Calculated properties

When pyrochlore Nd2Zr2O7 is calculated with r²SCAN+D4 (remark: the highest polar mode's), the TO phonon wavenumber at the Brillouin zone centre is 501 1/cm.
We ran PBE on TbPO4 (I4_1/amd) (remark: the highest polar mode's) and found that its TO phonon wavenumber at the Brillouin zone centre is 1008 1/cm.
We ran PBEsol on rock-salt KBr (Fm-3m) and found that its TO phonon wavenumber at the Brillouin zone centre is 112 1/cm. Experimentally, KBr (Fm-3m) has a zone-centre TO phonon of 113 cm⁻¹ (infrared reflectivity oscillator fit).
We ran r²SCANh on LiF and found that its TO phonon wavenumber at the Brillouin zone centre is 322 1/cm. Experiment gives LiF (Fm-3m) a zone-centre TO phonon of 308 cm⁻¹ (table mostly at 300 K).